DFT results

MnCo$_2$Sn (space group P4/mmm) / LDA (VWN) / density of states N(E) averaged over approximately E$_F$ ± 0.4 eV 0.602 states/eV per atom / spin polarization P close to the Fermi level 24.68 % / largest local magnetic moment (spin contribution) 3.080 μ_B [experimental value: MnCo2Sn (L2_1, Fm-3m): ordered moment = 4 μB (for Mn)]
Y$_3$PtAu$_2$In$_3$ (space group P31m), neutral yttrium-on-indium antisite (Y$_{In}$), 27-atom cell / SCAN+rVV10 / density of states N(E) averaged over approximately E$_F$ ± 0.4 eV 0.478 states/eV per atom
Y$_4$Rh$_3$Pt (space group P4/mmm) / OFR2 / density of states N(E) averaged over approximately E$_F$ ± 0.4 eV 0.491 states/eV per atom
W$_3$Ni$_2$N (space group P4$_1$32), neutral nickel vacancy (V$_{Ni}$), 24-atom cell / PBEsol / density of states N(E) averaged over approximately E$_F$ ± 0.4 eV 0.591 states/eV per atom
IrSn (space group P$\bar{3}$m1), substitutional yttrium impurity at the iridium site (Y$_{Ir}$), 1 in 18 / HSE12 / density of states N(E) averaged over approximately E$_F$ ± 0.4 eV 0.293 states/eV per atom
Ta3Pd2 (space group I4/mmm) / r²SCAN-L / density of states N(E) averaged over approximately E$_F$ ± 0.4 eV 0.730 states/eV per atom
Ba2Pd3In (space group R-3m), neutral Pd vacancy, 24-atom cell / r2SCAN / density of states N(E) averaged over approximately E$_F$ ± 0.4 eV 0.559 states/eV per atom
SrYPt2Ga2 (space group C2/m) / OFR2 / density of states N(E) averaged over approximately E$_F$ ± 0.4 eV 0.582 states/eV per atom
BaMoSbO$_6$ (space group P312), neutral interstitial antimony (Sb$_{i}$), 27-atom cell / HSE12 / density of states N(E) averaged over approximately E$_F$ ± 0.4 eV 0.001 states/eV per atom
Ba$_3$SbO$_6$ (space group R$\bar{3}$), substitutional silicon impurity at the antimony site (Si$_{Sb}$), 1 in 4 / r²SCAN-L / density of states N(E) averaged over approximately E$_F$ ± 0.4 eV 0.766 states/eV per atom
CdSe (space group Fm$\bar{3}$m) / PBEsol / density of states N(E) averaged over approximately E$_F$ ± 0.4 eV 0.335 states/eV per atom
WAl3 (space group C2/m), neutral H interstitial, 32-atom cell / EV93 / density of states N(E) averaged over approximately E$_F$ ± 0.4 eV 0.196 states/eV per atom
Zr$_2$IrPt$_3$Si$_4$ (space group P$\bar{4}$m2), neutral platinum-on-iridium antisite (Pt$_{Ir}$), 40-atom cell / r2SCAN / density of states N(E) averaged over approximately E$_F$ ± 0.4 eV 0.238 states/eV per atom
CoSe2 (space group Fd-3m) / v2-sregTM / density of states N(E) averaged over approximately E$_F$ ± 0.4 eV 0.621 states/eV per atom
CuAu-type NbIr, substitutional rhodium impurity at the niobium site (Rh$_{Nb}$), 12.5% Rh / PBEsol / density of states N(E) averaged over approximately E$_F$ ± 0.4 eV 0.812 states/eV per atom
CaRu$_2$BGe$_2$ (space group P4/mmm), substitutional copper impurity at the ruthenium site (Cu$_{Ru}$), 1 in 8 / HSE06 / density of states N(E) averaged over approximately E$_F$ ± 0.4 eV 0.249 states/eV per atom